Computed values

[r2SCAN] In₂GaP₃ (#44), gap: name G₀W₀ from r²SCAN gap 1.662 direct_gap 1.662, wavelength: 589: α(589 nm) = 3.44 per μm, computed EP at the smallest direct gap = 4.24 eV